{"formula": "amorphous In-Ga-Zn oxide (In:Ga:Zn = 2:1:2)", "case": "metal with the most spin at an O vacancy holding one H (charge 0; with one electron trapped on metals)", "xc": "LAK on r²SCAN geometries", "remark": "not checked against measurements; a learned potential made the glass; the isotropic part lacks core polarization; such forms are almost never the stable ones; some sites may ionize in a larger cell; some sites have a separate and much higher structure than the next lower charge's", "isotropic ¹¹⁵In hyperfine coupling (mean over 8 sites where that is In) [MHz]": 4522, "isotropic ¹¹⁵In hyperfine coupling (lowest of 8 sites where that is In) [MHz]": 1855, "isotropic ¹¹⁵In hyperfine coupling (highest of 8 sites where that is In) [MHz]": 6950, "scatter (1σ) of the isotropic ¹¹⁵In hyperfine coupling (over 8 sites where that is In) [MHz]": 1984, "isotropic ¹¹⁵In hyperfine coupling (mean over the 3 sites where it's bonded to 3 O) [MHz]": 5518, "isotropic ¹¹⁵In hyperfine coupling (mean over the 5 sites where it's bonded to 4 O) [MHz]": 3924}
{"formula": "amorphous In-Ga-Zn oxide (In:Ga:Zn = 2:3:1)", "case": "In atom (neighbours O at 2.16, 2.17, 2.18, 2.20, 2.22 and 2.28 Å; nearest metal Ga at 3.24 Å; 5.4 Å from the defect) at an O vacancy holding one H (charge 0; as H on metal; the missing O was bonded to 2 In and 2 Ga; nearest metals Ga at 2.0 Å, Ga at 2.0 Å, In at 2.5 Å, In at 2.5 Å and In at 3.5 Å)", "xc": "LAK on r²SCAN geometries", "remark": "not checked against measurements; a learned potential made the glass; the isotropic part lacks core polarization; this form is never the stable one in HSE06", "isotropic ¹¹⁵In hyperfine coupling [MHz]": 87.0, "principal ¹¹⁵In hyperfine value (smallest in size) [MHz]": 84.0, "principal ¹¹⁵In hyperfine value (middle in size) [MHz]": 84.0, "principal ¹¹⁵In hyperfine value (largest in size) [MHz]": 94.0}
{"formula": "a-In-Zn-O (cation ratio In:Zn = 1:1)", "case": "In atom (neighbours O at 2.10, 2.14, 2.20, 2.23, 2.26 and 2.39 Å; nearest metal Zn at 2.89 Å; 5.44 Å from the defect) at an O vacancy holding one H (charge 0; as H on metal; the missing O was bonded to 1 In and 2 Zn; nearest metals Zn at 1.8 Å, Zn at 1.9 Å, In at 2.7 Å, Zn at 3.2 Å and Zn at 3.7 Å)", "xc": "HSE06 on r²SCAN geometries", "remark": "not checked against measurements; a learned potential made the glass; this method's Ga and In couplings were 30 to 70% too small in two measured radicals; the isotropic part lacks core polarization; this form is never the stable one in HSE06", "isotropic ¹¹⁵In hyperfine coupling [MHz]": 43.8, "principal ¹¹⁵In hyperfine value (smallest in size) [MHz]": 42.6, "principal ¹¹⁵In hyperfine value (middle in size) [MHz]": 43.1, "principal ¹¹⁵In hyperfine value (largest in size) [MHz]": 45.6}
{"formula": "a-In-Zn-O (cation ratio In:Zn = 2:1)", "case": "In atom (neighbours O at 2.11, 2.14 and 2.19 Å; H at 1.91 Å; nearest metal Zn at 3.06 Å; 1.91 Å from the defect) with the most spin in its sphere at an O vacancy with one H 3.6 Å away (charge 0; as H on metal; the missing O was bonded to 3 In; the metals nearest to the vacant site are In at 2.0 Å, In at 2.0 Å, In at 2.7 Å, In at 3.4 Å and In at 3.5 Å)", "xc": "LAK on r²SCAN geometries", "remark": "not checked against measurements; a learned potential made the glass; it may ionize in a larger cell; the isotropic part lacks core polarization; this form is never the stable one in HSE06", "isotropic ¹¹⁵In hyperfine coupling [MHz]": 2535, "principal ¹¹⁵In hyperfine value (smallest in size) [MHz]": 2443, "principal ¹¹⁵In hyperfine value (middle in size) [MHz]": 2447, "principal ¹¹⁵In hyperfine value (largest in size) [MHz]": 2716}
{"formula": "amorphous In-Ga-Zn oxide (In:Ga:Zn = 1:3:2)", "case": "In atom (neighbours O at 2.12, 2.14, 2.20, 2.20, 2.21 and 2.25 Å; nearest metal In at 3.19 Å; 5.07 Å from the defect) at an O vacancy with one H 4.2 Å away (charge 0; as H on metal; the missing O was bonded to 2 In and 1 Ga; the metals nearest to the vacant site are Ga at 1.9 Å, Zn at 1.9 Å, Zn at 2.3 Å, In at 3.1 Å and Ga at 3.8 Å)", "xc": "r2SCAN", "remark": "not checked against measurements; a learned potential made the glass; this method's Ga and In couplings were 30 to 70% too small in two measured radicals; the isotropic part lacks core polarization; this form is never the stable one in HSE06", "isotropic ¹¹⁵In hyperfine coupling [MHz]": 86.3, "principal ¹¹⁵In hyperfine value (smallest in size) [MHz]": 83.9, "principal ¹¹⁵In hyperfine value (middle in size) [MHz]": 84.0, "principal ¹¹⁵In hyperfine value (largest in size) [MHz]": 91.2}
{"formula": "a-In-Zn-O (cation ratio In:Zn = 1:2)", "case": "In atom (neighbours O at 2.04, 2.09, 2.14, 2.23 and 2.26 Å; nearest metal Zn at 3.03 Å; 3.67 Å from the defect) at an O vacancy with one H 2.4 Å away (charge 0; as H on metal; the missing O was bonded to 2 In and 1 Zn; the metals nearest to the vacant site are In at 1.8 Å, Zn at 1.8 Å, In at 2.4 Å, In at 3.1 Å and Zn at 3.7 Å)", "xc": "HSE06 on r²SCAN geometries", "remark": "not checked against measurements; a learned potential made the glass; this method's Ga and In couplings were 30 to 70% too small in two measured radicals; the isotropic part lacks core polarization; this form is never the stable one in HSE06", "isotropic ¹¹⁵In hyperfine coupling [MHz]": 26.4, "principal ¹¹⁵In hyperfine value (smallest in size) [MHz]": 24.7, "principal ¹¹⁵In hyperfine value (middle in size) [MHz]": 25.3, "principal ¹¹⁵In hyperfine value (largest in size) [MHz]": 29.2}
{"formula": "low-density a-InGaZnO₄ (ρ = 4.75 g/cm³)", "case": "In atom (neighbours O at 2.07, 2.11 and 2.12 Å; nearest metal Ga at 2.96 Å; 1.72 Å from the defect) with the most spin in its sphere at an O vacancy with one H 4.1 Å away (charge 0; as H on metal; the missing O was bonded to 1 In and 2 Ga; the metals nearest to the vacant site are In at 1.7 Å, Ga at 2.3 Å, Zn at 2.3 Å, Zn at 3.8 Å and Ga at 3.8 Å)", "xc": "r2SCAN", "remark": "not checked against measurements; a learned potential made the glass; this method's Ga and In couplings were 30 to 70% too small in two measured radicals; the isotropic part lacks core polarization; this form is never the stable one in HSE06", "isotropic ¹¹⁵In hyperfine coupling [MHz]": 5425, "principal ¹¹⁵In hyperfine value (smallest in size) [MHz]": 5328, "principal ¹¹⁵In hyperfine value (middle in size) [MHz]": 5330, "principal ¹¹⁵In hyperfine value (largest in size) [MHz]": 5618}
{"formula": "amorphous In-Ga-Zn oxide (In:Ga:Zn = 1:1:2)", "case": "In atom (neighbours O at 2.02, 2.03, 2.09 and 2.13 Å; nearest metal Zn at 3.19 Å; 5.48 Å from the defect) at an O vacancy with one H 3.4 Å away (charge 0; as H on metal; the missing O was bonded to 1 Ga and 3 Zn; the metals nearest to the vacant site are Zn at 1.8 Å, Ga at 1.8 Å, Zn at 2.9 Å, Zn at 3.4 Å and Zn at 3.4 Å)", "xc": "r2SCAN", "remark": "not checked against measurements; a learned potential made the glass; this method's Ga and In couplings were 30 to 70% too small in two measured radicals; the isotropic part lacks core polarization; this form is never the stable one in HSE06", "isotropic ¹¹⁵In hyperfine coupling [MHz]": 44.4, "principal ¹¹⁵In hyperfine value (smallest in size) [MHz]": 42.6, "principal ¹¹⁵In hyperfine value (middle in size) [MHz]": 42.9, "principal ¹¹⁵In hyperfine value (largest in size) [MHz]": 47.9}
{"formula": "amorphous In-Ga-Zn oxide (In:Ga:Zn = 1:1:4)", "case": "In atom (neighbours O at 2.06, 2.08 and 2.08 Å; nearest metal Zn at 3.07 Å; 1.89 Å from the defect) with the most spin in its sphere at an O vacancy with one H 3.6 Å away (charge 0; as H on metal; the missing O was bonded to 2 In and 2 Zn; the metals nearest to the vacant site are In at 1.9 Å, In at 2.2 Å, Zn at 2.3 Å, Zn at 2.5 Å and In at 3.5 Å)", "xc": "r2SCAN", "remark": "not checked against measurements; a learned potential made the glass; it may ionize in a larger cell; this method's Ga and In couplings were 30 to 70% too small in two measured radicals; the isotropic part lacks core polarization; this form is never the stable one in HSE06", "isotropic ¹¹⁵In hyperfine coupling [MHz]": 2350, "principal ¹¹⁵In hyperfine value (smallest in size) [MHz]": 2270, "principal ¹¹⁵In hyperfine value (middle in size) [MHz]": 2277, "principal ¹¹⁵In hyperfine value (largest in size) [MHz]": 2504}
{"formula": "amorphous indium gallium zinc oxide with an atomic ratio of In:Ga:Zn = 1:2:1", "case": "In atom (neighbours O at 2.04, 2.05, 2.24, 2.28 and 2.56 Å; H at 1.97 Å; nearest metal Zn at 3.03 Å; 1.97 Å from the defect) at an O vacancy holding one H (charge 0; as H on metal; the missing O was bonded to 1 In, 2 Ga and 1 Zn; nearest metals Ga at 1.8 Å, In at 1.9 Å, Zn at 2.6 Å, Ga at 2.6 Å and In at 3.6 Å)", "xc": "HSE06 on r²SCAN geometries", "remark": "not checked against measurements; a learned potential made the glass; this method's Ga and In couplings were 30 to 70% too small in two measured radicals; the isotropic part lacks core polarization; this form is never the stable one in HSE06", "isotropic ¹¹⁵In hyperfine coupling [MHz]": 74.6, "principal ¹¹⁵In hyperfine value (smallest in size) [MHz]": 61.9, "principal ¹¹⁵In hyperfine value (middle in size) [MHz]": 64.1, "principal ¹¹⁵In hyperfine value (largest in size) [MHz]": 97.8}
{"formula": "amorphous In-Ga oxide (In:Ga = 1:1)", "case": "In atom (neighbours O at 2.05, 2.06, 2.10, 2.27 and 2.30 Å; nearest metal Ga at 2.90 Å; 3.81 Å from the defect) at an O vacancy (charge +1; the missing O was bonded to 1 In and 2 Ga; nearest metals Ga at 1.6 Å, In at 2.1 Å, Ga at 2.8 Å, In at 3.4 Å and Ga at 3.5 Å)", "xc": "HSE06 on r²SCAN geometries", "remark": "not checked against measurements; a learned potential made the glass; this method's Ga and In couplings were 30 to 70% too small in two measured radicals; the isotropic part lacks core polarization", "isotropic ¹¹⁵In hyperfine coupling [MHz]": 96.0, "principal ¹¹⁵In hyperfine value (smallest in size) [MHz]": 94.0, "principal ¹¹⁵In hyperfine value (middle in size) [MHz]": 94.0, "principal ¹¹⁵In hyperfine value (largest in size) [MHz]": 100}
{"formula": "amorphous indium gallium zinc oxide with an atomic ratio of In:Ga:Zn = 1:4:1", "case": "In atom (neighbours O at 2.09, 2.11, 2.15, 2.23 and 2.25 Å; nearest metal Zn at 3.19 Å; 4.91 Å from the defect) at an O vacancy holding one H (charge 0; as H on metal; the missing O was bonded to 1 In and 2 Ga; nearest metals Ga at 1.7 Å, Ga at 1.9 Å, In at 2.4 Å, Ga at 3.4 Å and Zn at 3.5 Å)", "xc": "HSE06 on r²SCAN geometries", "remark": "not checked against measurements; a learned potential made the glass; it may ionize in a larger cell; this method's Ga and In couplings were 30 to 70% too small in two measured radicals; the isotropic part lacks core polarization; this form is never the stable one in HSE06", "isotropic ¹¹⁵In hyperfine coupling [MHz]": 208, "principal ¹¹⁵In hyperfine value (smallest in size) [MHz]": 204, "principal ¹¹⁵In hyperfine value (middle in size) [MHz]": 205, "principal ¹¹⁵In hyperfine value (largest in size) [MHz]": 214}
{"formula": "amorphous indium gallium zinc oxide with an atomic ratio of In:Ga:Zn = 10:1:1", "case": "In atom (neighbours O at 2.03, 2.22, 2.29 and 2.30 Å; nearest metal In at 3.06 Å; 3.48 Å from the defect) with the most spin in its sphere at an O vacancy holding one H (charge 0; as H on metal; the missing O was bonded to 2 In and 1 Ga; nearest metals Ga at 2.1 Å, In at 2.4 Å, In at 2.8 Å, In at 3.2 Å and In at 3.5 Å)", "xc": "HSE06 on r²SCAN geometries", "remark": "not checked against measurements; a learned potential made the glass; it may ionize in a larger cell; this method's Ga and In couplings were 30 to 70% too small in two measured radicals; the isotropic part lacks core polarization; this form is never the stable one in HSE06", "isotropic ¹¹⁵In hyperfine coupling [MHz]": 6374, "principal ¹¹⁵In hyperfine value (smallest in size) [MHz]": 6283, "principal ¹¹⁵In hyperfine value (middle in size) [MHz]": 6289, "principal ¹¹⁵In hyperfine value (largest in size) [MHz]": 6550}